Calculated properties

* Mg diffusion along the Σ5(210)[001] symmetric tilt GB in bcc Mo: DFT-PBEsol (remark: the same calculation in r2SCAN missed its lab check) E_m^[001] (Mg interstitial/interstitialcy) 0.81 eV